DFT results

Pt$_{4}$TeS$_{3}$Se$_{4}$, ultrathin sheet by PET-MAD-S 1.6 (machine-learned potential) (remark: doubtful: the cell and its end members may not have kept one structure) => mixing enthalpy ΔH$_{mix}$ with respect to PtSSe and PtTeSe in the same 2D structure -4.695 meV/atom
Pt$_{4}$Te$_{3}$SSe$_{4}$, ultrathin sheet by PET-MAD-S 1.6 (machine-learned potential) (remark: doubtful: the cell and its end members may not have kept one structure) => mixing enthalpy ΔH$_{mix}$ with respect to PtSSe and PtTeSe in the same 2D structure -3.390 meV/atom
Pt$_{3}$Te$_{2}$SSe$_{3}$, ultrathin sheet by hybrid DFT (HSE06) (remark: doubtful: it includes the strain energy of another functional's geometry) => mixing enthalpy ΔH$_{mix}$ with respect to PtSSe and PtTeSe in the same 2D structure -5.003 meV/atom